crystal; space group; method; excess of the least direct gap over the band gap by DD-r2SCANH [eV]
NaGeSbTe3; P3m1; DD-r2SCANH with spin-orbit coupling; 0.23
Sr2SiS4; P21/m; DD-r2SCANH with spin-orbit coupling; 0.19